DFT results

Formula & Case & Theory & Theoretical band gap [eV] \\
\hline
GaN & two-dimensional (2D) nanosheet & PBE0@PBE & 4.17 \\